[DFT-r2SCAN] monoclinic ordered Zr₀.₅Ti₀.₅Ge₀.₅Si₁.₅(1 0 0) surface [C2] (remark: on (100), next to Si, Ti and Zr, at a higher saddle than the lowest, with the bond at 1.90 Å): r²SCAN transition state energy for dissociative chemisorption of N₂ = 0.07 eV
[r2SCAN+rVV10] monoclinic palladium dioxide [C2/m]: average surface energy of the equilibrium crystal shape = 1.09 J/m², area fraction of the dominant facet family in the Wulff shape = 35 %, ECS flatness = 3.13, elongation ratio of the Wulff shape = 1.17, sphericity of the Wulff shape = 0.71, 5 nm particle formation energy = -0.353 eV atom⁻¹
[r2SCAN+U] NaFe(CO3)(SeO3) [R3]: V/N = 11.7 Å³/atom
[band alignment (HSE06, as a correction to r2SCAN)] PbBi6O4(PO4)4 [P-1], (001) surface, against: InP (remark: about 0.8 eV less on a face of like energy): HSE06 min(CBO, VBO) vs. InP = 1.64 eV
[r2SCAN+rVV10] Na5In2Ga3O10 [P-1]: formation energy = -2.01 eV atom⁻¹
[r2SCAN+rVV10] Cs2Zr5N6 [P-3], (0001) surface: γ_surf = 0.07 J/m²
[r2SCAN, against HSE06's band edges] tetragonal neodymium disilicate [P4₁2₁2], O-site F (FO) (remark: 4f levels left out): defect donor level below the conduction band edge = 1.19 eV, acceptor CTL w.r.t. VBM = 5.04 eV, depth of the deepest fluorine defect level = 1.19 eV
[DFT-r2SCAN] tetragonal Ba27 O28 [I4/mmm]: formation energy = -2.72 eV atom⁻¹
[DFT-r2SCAN] monoclinic Ag1 Cu3 Mo2 Te8 [C2]: D_calc = 5.99 g/cm3, energy relative to competing phases = 45 meV/atom, E_coh per atom = 3.28 eV atom⁻¹
[DFT (LDA)] Ce4NiSb4 [I-42m]: incompressibility = 71 GPa
[DFT-r2SCAN] cubic ordered AuGa₀.₅Al₁.₅(1 1 1) surface [Pn-3m]: γ_surf = 1.12 J/m²
[RPBE] TaAl3 [Pm-3m], (111) surface: RPBE adsorption energy of O = -0.97 eV
[an optimally tuned hybrid] rhombohedral Al10 Mg1 O16 [R3m]: calculated band gap Eg = 8.44 eV
[DFT-r2SCAN] orthorhombic Co1 Ho1 Si1 [Pnma]: formation energy = -0.70 eV atom⁻¹
[DFT-r2SCAN] monoclinic B1 Be1 Co47 Si23 [Pm]: formation energy = -0.30 eV atom⁻¹
[DFT-r2SCAN] GdHf7HO15 [P1]: formation energy = -3.59 eV atom⁻¹
[DFT-r2SCAN] hexagonal Au2 C3 V4 [P-6m2]: magnetic moment = 0.00 μB/atom
[DFT-r2SCAN] rhombohedral Ca2 Cu3 Rh1 [R-3m]: V/N = 16.8 Å³/atom
[DFT-r2SCAN] monoclinic Bi1 Te15 Zr8 [Pm]: incompressibility = 21 GPa
[DFT-PBEsol] Ti3Ta13Hg4 [Pmm2]: D_calc = 15.26 g/cm3, DOS(EF) = 1.03 per eV per atom
[derived from HSE06, and from the study of self-trapping (r2SCAN, with the carrier's self-interaction removed), with any spin-orbit correction] rhombohedral Ba16 Hf15 O48 Te1 [R3m]: calculated band gap (including any spin-orbit correction) minus the self-trapped hole level depth = 1.03 eV
[DFT-r2SCAN] BaMo2S3 [P-1]: formation energy = -1.23 eV atom⁻¹
[r2SCAN+rVV10] rhombohedral Ge1 Sc18 Te28 [R3]: formation energy = -1.33 eV atom⁻¹
[DFT-r2SCAN] tetragonal Mo1 Si4 Ti4 [P4₁2₁2]: formation energy = -0.80 eV atom⁻¹
[DFT-r2SCAN] Ti₂TlC MAX phase: calculated band gap Eg = 0.00 eV
[DFT-r2SCAN] orthorhombic Ca3 N1 Sb1(1 1 0) surface [Cmcm]: electron work function = 2.49 eV
[DFT-PBEsol] cubic Al1 Au2 Hf1 [Fm-3m]: V/N = 17.5 Å³/atom
[r2SCAN+rVV10] trigonal H1 Sn7 [P-3m1]: magnetic moment = 0.00 μB/atom
[r2SCAN+rVV10] orthorhombic F4 Rb2 Sr1(2 2 1) surface [Pbam]: γ_surf = 0.48 J/m²
[DFT-r2SCAN] hexagonal Au1 Pt1 [P-6m2]: magnetic moment = 0.00 μB/atom
[r2SCAN+rVV10] W2MoTe6 [Cm], neutral Te vacancy, Te-rich: defect formation energy = 2.78 eV
[the study of doping limits (r2SCAN, against HSE06's band edges)] monoclinic Cu2 Mg1 Se3 Si1 Te1 [Cm]: n-type doping limit below the CBM = 1.21 eV, p-type doping limit above the VBM = -0.15 eV